According to rSCAN, Rh2CuAl5 in Pm has a V/N of 14.0 Å³ per atom.